{"compound": "Pt5Ac3", "space_group": "P-62m, No. 189", "method": "isotropic Eliashberg theory in PBEsol", "Tc (isotropic Migdal–Eliashberg) [K]": 0.0}
{"compound": "A15 Nb3Si", "space_group": "Pm-3n", "method": "isotropic Eliashberg theory in PBEsol", "Tc (isotropic Migdal–Eliashberg) [K]": 22.5, "experiment": "superconducting temperature = 18.2 K (A15)"}
{"compound": "Tl3Se2", "space_group": "R-3m, No. 166", "method": "isotropic Eliashberg theory in r²SCAN", "Tc (isotropic Migdal–Eliashberg) [K]": 2.6}
{"compound": "SrBa", "space_group": "Pm-3m, No. 221", "method": "isotropic Eliashberg theory in PBEsol", "Tc (isotropic Migdal–Eliashberg) [K]": 0.0}
{"compound": "Li2Ge", "space_group": "P-3m1, No. 164", "method": "isotropic Eliashberg theory in PBEsol", "Tc (isotropic Migdal–Eliashberg) [K]": 1.1}
{"compound": "AlPtPd4I2", "space_group": "I4/mmm, No. 139", "method": "isotropic Eliashberg theory in PBEsol", "Tc (isotropic Migdal–Eliashberg) [K]": 0.0}
{"compound": "SnAlSr", "space_group": "P63mc, No. 186", "method": "isotropic Eliashberg theory in PBEsol", "Tc (isotropic Migdal–Eliashberg) [K]": 1.1}
{"compound": "GaCu2Ba", "space_group": "R-3m, No. 166", "method": "isotropic Eliashberg theory in PBEsol", "Tc (isotropic Migdal–Eliashberg) [K]": 1.0}
{"compound": "Zr2HfN3", "space_group": "R-3m, No. 166", "method": "isotropic Eliashberg theory in PBEsol", "Tc (isotropic Migdal–Eliashberg) [K]": 3.1}
{"compound": "RhCuH", "space_group": "P4/mmm", "method": "isotropic Eliashberg theory in PBEsol", "Tc (isotropic Migdal–Eliashberg) [K]": 0.0}
{"compound": "RhCa2H6", "space_group": "Fm-3m, No. 225", "method": "isotropic Eliashberg theory in r²SCAN", "Tc (isotropic Migdal–Eliashberg) [K]": 0.0}
{"compound": "ZnPtY2", "space_group": "Fm-3m, No. 225", "method": "isotropic Eliashberg theory in PBEsol", "Tc (isotropic Migdal–Eliashberg) [K]": 0.1}